DFT results

B1 indium(III) phosphide, under uniaxial strain of +1.6% in the [110] direction by WC -> density of states within about 0.2 eV of the Fermi energy 0.552 states/eV per atom, average Fermi velocity 7.273 10⁵ m/s
Hf2IrSi2 [C2/m], at 2 GPa by DFT (PBEsol) -> density of states within about 0.2 eV of the Fermi energy 0.462 states/eV per atom
Co$_{2}$Pt [Cm] by DFT (PBEsol) -> density of states within about 0.2 eV of the Fermi energy 0.848 states/eV per atom, spin polarisation in the vicinity of the Fermi level -64.01 %, largest on-site spin moment 1.855 μ_B
ZrAgSn [I4/mmm], lattice fixed to that of ZrAgGe by DFT (PBEsol) -> density of states within about 0.2 eV of the Fermi energy 0.287 states/eV per atom
ZrAu$_{4}$ [I4/m], ε$_{biax}$ = +1% in the (001) plane by MS-B86bl -> density of states within about 0.2 eV of the Fermi energy 0.342 states/eV per atom
V$_{4}$W [R-3m], external pressure of 4.5 GPa by WC -> density of states within about 0.2 eV of the Fermi energy 1.403 states/eV per atom
BaAgSi$_{6}$ [P4/mmm] by DFT (r2SCAN) -> density of states within about 0.2 eV of the Fermi energy 0.286 states/eV per atom
CoPt$_{2}$Zn [P4mm] by MVS -> density of states within about 0.2 eV of the Fermi energy 0.516 states/eV per atom, average Fermi velocity 5.135 10⁵ m/s, spin polarisation in the vicinity of the Fermi level -40.51 %, largest on-site spin moment 1.935 μ_B
Mn$_{5}$ZnGa$_{4}$ [P4/mmm], ε$_{biax}$ = +0.8% in the (001) plane by DFT (r2SCAN) -> density of states within about 0.2 eV of the Fermi energy 0.485 states/eV per atom, spin polarisation in the vicinity of the Fermi level -37.80 %, largest on-site spin moment 3.076 μ_B
TaMn$_{4}$PtC$_{2}$ [Immm] by DFT (r2SCAN) -> density of states within about 0.2 eV of the Fermi energy 0.547 states/eV per atom, spin polarisation in the vicinity of the Fermi level -10.01 %, largest on-site spin moment 1.534 μ_B
MoCo2CuAl4 [R-3m] by DFT-LDA -> density of states within about 0.2 eV of the Fermi energy 0.788 states/eV per atom
Zn8AlGa [C2/m], -1.5% biaxial strain in the (001) plane by WC -> density of states within about 0.2 eV of the Fermi energy 0.301 states/eV per atom